First-principles data

## amorphous SiO2 with 4.1 OH per nm², reaction O-H* + O-SiH2Me* → (O)2SiHMe* + H2 (later ligand exchange; following O-H* + SiH3Me → O-SiH2Me* + H2; the grafted Si is bonded to one O of the surface), 1.45 nm² cell
transition-state theory on ωB97M-V//r²SCAN+rVV10 with a CCSD(T) cluster correction results
remark: r2SCAN+rVV10 missed its lab check on barriers; one patch of a glass that a learned potential made
log10 of the rate constant in s⁻¹ at 100 °C: -8.0
log10 of the rate constant in s⁻¹ at 200 °C: -3.9
log10 of the rate constant in s⁻¹ at 300 °C: -1.2
log10 of the rate constant in s⁻¹ at 400 °C: 0.7